First-principles data

According to r2SCAN+rVV10, KTl2AuO2 (Pnnm) has an average atomic basin volume of potassium from Bader analysis of 19.2 Å^3, an average atomic basin volume of thallium from Bader analysis of 29.7 Å^3, an average atomic basin volume of gold from Bader analysis of 28.2 Å^3 and an average atomic basin volume of oxygen from Bader analysis of 13.5 Å^3.
At the r2SCAN level, ThSiS (I4/mmm) shows an average atomic basin volume of thorium from Bader analysis of 20.7 Å^3, an average atomic basin volume of silicon from Bader analysis of 21.5 Å^3 and an average atomic basin volume of sulfur from Bader analysis of 23.7 Å^3.
At the r2SCAN+rVV10 level, AlSeCl7 (P1) shows an average atomic basin volume of aluminum from Bader analysis of 4.5 Å^3, an average atomic basin volume of selenium from Bader analysis of 15.0 Å^3 and an average atomic basin volume of chlorine from Bader analysis of 31.2 Å^3.
According to r2SCAN, Ca2AgBiS4 (Fmm2) has an average atomic basin volume of silver from Bader analysis of 20.3 Å^3, an average atomic basin volume of calcium from Bader analysis of 13.3 Å^3, an average atomic basin volume of bismuth from Bader analysis of 21.9 Å^3 and an average atomic basin volume of sulfur from Bader analysis of 28.8 Å^3.
According to r2SCAN, Sr2NdTaO6 (P21/c) has an average atomic basin volume of strontium from Bader analysis of 16.8 Å^3, an average atomic basin volume of neodymium from Bader analysis of 16.3 Å^3, an average atomic basin volume of tantalum from Bader analysis of 9.0 Å^3 and an average atomic basin volume of oxygen from Bader analysis of 14.8 Å^3.
According to r2SCAN, Nb2VRu (P4/mmm) has an average atomic basin volume of niobium from Bader analysis of 15.2 Å^3, an average atomic basin volume of vanadium from Bader analysis of 12.4 Å^3 and an average atomic basin volume of ruthenium from Bader analysis of 19.6 Å^3.
At the r2SCAN+rVV10 level, C11H18O4 (P2_1) shows an average atomic basin volume of carbon from Bader analysis of 8.1 Å^3, an average atomic basin volume of hydrogen from Bader analysis of 6.1 Å^3 and an average atomic basin volume of oxygen from Bader analysis of 15.8 Å^3.
According to r2SCAN, Pu3Co (Cmcm) has an average atomic basin volume of plutonium from Bader analysis of 25.3 Å^3 and an average atomic basin volume of cobalt from Bader analysis of 18.1 Å^3.
According to r2SCAN, YCuO3 (P6_3cm) has an average atomic basin volume of yttrium from Bader analysis of 11.9 Å^3, an average atomic basin volume of copper from Bader analysis of 9.8 Å^3 and an average atomic basin volume of oxygen from Bader analysis of 13.1 Å^3.
According to r2SCAN, Sc6Ge2AsTe3 (C2/m) has an average atomic basin volume of scandium from Bader analysis of 11.9 Å^3, an average atomic basin volume of germanium from Bader analysis of 32.1 Å^3, an average atomic basin volume of arsenic from Bader analysis of 31.6 Å^3 and an average atomic basin volume of tellurium from Bader analysis of 37.2 Å^3.
At the r2SCAN+rVV10 level, Ti2F13 (P-1) shows an average atomic basin volume of titanium from Bader analysis of 6.8 Å^3 and an average atomic basin volume of fluorine from Bader analysis of 14.4 Å^3.
According to r2SCAN+U, UOCl2 (Pbam) has an average atomic basin volume of uranium from Bader analysis of 17.5 Å^3, an average atomic basin volume of oxygen from Bader analysis of 12.3 Å^3 and an average atomic basin volume of chlorine from Bader analysis of 30.4 Å^3.